Simulation summary

r2SCAN predicts that Fe$_3$Pd$_2$Pt$_2$ in No. 12 has a N(E$_F$) with SOC of 0.62 per eV per atom.

r2SCAN+rVV10 shifted to the HSE06 gap predicts that Cs$_2$PbCl$_3$F in No. 71 has an energy at which direct absorption first reaches 1 per micrometre of 3.72 eV, a calculated onset–gap separation (E$_{onset}$ − E$_{gap}$) of 0.00 eV, an energy at which direct absorption first reaches 10 per micrometre of 4.53 eV, a 589 nm absorption coefficient due to k-conserving transitions of 0.00 per μm and a limiting efficiency of a 0.5-micrometre-thick solar cell based on the direct absorption spectrum of 0.5 %.

r2SCAN+rVV10 gives Tl$_2$ReCl$_2$F$_4$ in No. 12 an average rhenium spin moment with its induced spin polarisation included of 3 μ_B.

r2SCAN gives Nb$_2$RuZn$_3$ in No. 194 a closest Zn–Zn contact distance of 2.43 Å, a first-neighbor distance r(Ru–Zn) of 2.57 Å and a first-neighbor distance r(Nb–Ru) of 2.89 Å.